DFT results

DFT (r2SCAN) predicts that Ga₃Au₉La (C2/m) has an interband part of Im ε(ω) at a photon energy of 3 eV of 9.5 and an interband part of Im ε(ω) at a photon energy of 5 eV of 5.7. DFT (r2SCAN) predicts that In₁₂Ir₆Sr (R-3m) has an interband part of Im ε(ω) at a photon energy of 0.5 eV of 78, an interband part of Im ε(ω) at a photon energy of 0.75 eV of 43, an interband part of Im ε(ω) at a photon energy of 1 eV of 26, an interband part of Im ε(ω) at a photon energy of 1.25 eV of 20, an interband part of Im ε(ω) at a photon energy of 1.5 eV of 19 and an interband part of Im ε(ω) at a photon energy of 2 eV of 18. DFT (r2SCAN) predicts that BaAgAuGa2 (Imm2) has an interband part of Im ε(ω) at a photon energy of 3 eV of 7.1 and an interband part of Im ε(ω) at a photon energy of 5 eV of 5.1. r2SCAN+rVV10 predicts that PtRhSr₆ (Amm2) has an interband part of Im ε(ω) at a photon energy of 0.5 eV of 49, an interband part of Im ε(ω) at a photon energy of 0.75 eV of 35, an interband part of Im ε(ω) at a photon energy of 1 eV of 25, an interband part of Im ε(ω) at a photon energy of 1.25 eV of 20, an interband part of Im ε(ω) at a photon energy of 1.5 eV of 16 and an interband part of Im ε(ω) at a photon energy of 2 eV of 10.